When the (110) facet of RhCoZnSn intermetallic (space group F-43m, No. 216) (slab thickness = 6.4 Å) is calculated with HISS (remark: doubtful), the work function is 4.56 eV. We ran DFT-LDA on Al_Si (site 1 of 3) in ZrTi₂Pt₃Si₃ (zirconium titanium platinum silicide) (space group P3m1, No. 156) (sublattice concentration 1/12) and found that its calculated widest gap near the Fermi level is 0.968 eV and its calculated gap between filled and empty levels is 0.000 eV. We ran HSE06 hybrid DFT on neutral Cᵢ in InZr₄C₂S (space group P-6m2, No. 187) (calculated in a cell of 32 atoms) (remark: doubtful: the average over energy may be far from the value at the Fermi level itself, and can even change the other way) and found that its density of states within about 0.4 eV of the Fermi level is 0.288 states/eV per atom. When Nb_Pt in PtTe (platinum telluride) (space group R-3m, No. 166) (sublattice concentration 1/14) is calculated with optB88-vdW (remark: doubtful: it includes the strain energy of another functional's geometry), the substitution energy is -0.39 eV. We ran r2SCAN meta-GGA on the (100) facet of TaMo₆ intermetallic (space group I4/mmm, No. 139) (slab thickness = 6.3 Å) (remark: doubtful: the cells may differ in a second way, such as a distortion that only some of them made, so their differences needn't come from the stated change) and found that its work function is 3.88 eV. We ran HSE06 hybrid DFT on the (11-20) facet of AgCuF₆ (silver copper fluoride) (space group R-3, No. 148) (slab thickness = 5.2 Å) and found that its calculated band gap is 2.04 eV. When a neutral Cu vacancy (site 1 of 2) in Cu3Sn (space group I4/mmm) (32-atom cell) is calculated with r2SCAN meta-GGA, the density of states within about 0.4 eV of the Fermi level is 0.249 states/eV per atom. We ran DFT-LDA on the (001) surface of BaNCOI (space group Pnma) (17.7 Å film) and found that its electron affinity is 2.03 eV. We ran SCAN on Al₂Ag₂SSe₃ (space group C2, No. 5) (remark: doubtful: it includes the strain energy of another functional's geometry) and found that its formation energy is -0.76 eV/atom. When Rh substituting for Si (site 3 of 3) in open-framework Si (Si24) (space group Cmcm) (1 in 36) is calculated with HSE06 hybrid DFT, the substitution energy is 0.74 eV. When Cu_Zn in UNi₄Zn intermetallic (space group F-43m, No. 216) (sublattice concentration 1/4) is calculated with GGA-PBEsol, the substitution energy is 0.22 eV. We ran r2SCAN+rVV10 on the (010) surface of Pt6Ni5Si (space group Cmmm) (11.5 Å film) and found that its work function is 5.25 eV.